Calculated properties

formula & symmetry & case & method & remark & result \\
\hline
NiAs-type aluminum arsenide & P6$_{3}$/mmc & Cl$_\text{As}$, substitution level 1/18 & r²SCAN & - & substitutional energy -1.07 eV \\
Hf3 In2 Pd1 Pt2 Zn1(010) & Amm2 & d$_{slab}$ = 12.9 Å & SevenNet-l3i5 (machine-learned potential) & - & surface energy σ 1.05 J/m2 \\
Co2FeAl & Fm-3m & W substituting for Co, 1 in 16 & r²SCAN & - & substitutional energy 2.18 eV \\
Mo2 S8 W1 Zr1 & P3m1 & V$_\text{Mo}^{0}$ (site 1 of 2), 36 atoms per supercell, pure elements as reference & OFR2 & doubtful: it includes the strain energy of another functional's geometry & formation energy 5.85 eV \\
C1 Mo1 W1 & P$\bar{3}$m1 & - & GGA-PBEsol & - & lowest optical phonon frequency at Γ (imaginary shown as negative) 78.73 cm^-1 \\
Al2 Ga1 In1 N4 & P3m1 & Al$_\text{Ga}^{0}$ (site 1 of 2), 48-atom supercell & DD-r²SCANH & - & computed width of the largest electronic gap close to E$_{F}$ 2.784 eV; computed energy gap between occupied and unoccupied states 2.784 eV \\
barium hexafluorosilicate(001) & Fm$\bar{3}$m & d$_{slab}$ = 12.8 Å & r²SCAN & - & surface energy σ 0.28 J/m2 \\
TiCoNi4Al4 & Cm & (010) surface, 4.1 Å film & r²SCAN+rVV10 & - & work function 4.82 eV \\
chalcopyrite copper gallium sulfide & - & Fe$_\text{Cu}$, substitution level 1/8 & GGA-PBEsol & - & total magnetic moment per cell 3 μ_B; maximum site-projected spin moment 2.444 μ_B \\
Fe1 Pt2 Ti1 & - & (100)-oriented film, ~8 Å thick ({110} of the parent tetragonal lattice), outermost Fe replaced by Mn & GGA-PBEsol & doubtful & magnetic moment 0.71 Bohr magnetons per atom \\
hcp silver & - & Pd$_\text{Ag}$, substitution level 1/36 & OFR2 & doubtful: it includes the strain energy of another functional's geometry & substitutional energy -0.13 eV \\
Ga2Se2Te & I41md & In substituting for Ga, 1 in 12 & DSH & - & computed width of the largest electronic gap close to E$_{F}$ 3.029 eV; computed energy gap between occupied and unoccupied states 3.029 eV \\
MnP-type tungsten phosphide(010) & - & d$_{slab}$ = 6.5 Å & GGA-PBEsol & - & DOS within ~0.2 eV of E$_{F}$ 0.641 states/eV per atom \\
Ni8 Sb1 & I4/mmm & - & HSE & - & magnetic moment 0.56 Bohr magnetons per atom \\
BaCaSb & P4/nmm & (001) surface, 17.6 Å film & r²SCAN & - & computed energy band gap 0.00 eV \\
Ir5 Mg1 W4 & P4/mmm & Ta$_\text{W}$ (site 1 of 2), substitution level 1/16 & r²SCAN & doubtful & DOS within ~0.4 eV of E$_{F}$ 0.547 states/eV per atom \\